DFT results

[DFT-HSE06] O vacancy with 2 neighboring O replaced by 2 N, near the a-Al2O3/a-InGaZnO4 interface, 0.2 Å into the a-InGaZnO4 from interface 1 (remark: one site in one model; a lower structure may be missing; includes a wider rearrangement of the stack; an unsure charge correction; not checked against measurements): ΔE_pass vs. gas-phase N2 and O2 molecules, negative if exothermic, EF at the mid-gap of a-InGaZnO4 = 5.44 eV
[DFT-HSE06] O vacancy with 2 neighboring O replaced by 2 N, near the a-Al2O3/a-In3GaZn2O8 interface, 0.4 Å into the a-In3GaZn2O8 from interface 1 (remark: one site in one model; a lower structure may be missing; an unsure charge correction; not checked against measurements): ΔE_pass vs. gas-phase N2 and O2 molecules, negative if exothermic, EF at the mid-gap of a-In3GaZn2O8 = 7.13 eV
[DFT-HSE06] O vacancy with 2 neighboring O replaced by 2 N, near the a-HfO2/a-In3GaZn2O8 interface, 0.1 Å into the a-HfO2 from interface 1 (remark: one site in one model; a lower structure may be missing; the defect moves or rebonds away from this site; an unsure charge correction; not checked against measurements): ΔE_pass vs. gas-phase N2 and O2 molecules, negative if exothermic, EF at the mid-gap of a-In3GaZn2O8 = 6.90 eV
[DFT-HSE06] an O vacancy with 2 N in place of 2 O beside it near the interface of amorphous Al2O3 on amorphous InGa3Zn2O8, 0.3 Å into the amorphous InGa3Zn2O8 from interface 1 (remark: one site in one model; includes a wider rearrangement of the stack; a lower structure may be missing; the defect moves or rebonds away from this site; not checked against measurements): ΔE_pass vs. gas-phase N2 and O2 molecules, negative if exothermic, EF at the mid-gap of a-InGa3Zn2O8 = 7.81 eV